[DFT-PBE] ScTaC2 (P63/mmc), +0.5% biaxial strain parallel to (11-20): unit-cell edge length a = 3.236 Å, lattice constant c = 10.50 Å, volumetric mass density = 8.751 g cm⁻³, mean nearest-neighbour distance = 2.258 Å, minimum distance from Sc to its nearest neighbors = 2.319 Å, longest Sc–neighbour distance in the first coordination sphere = 2.327 Å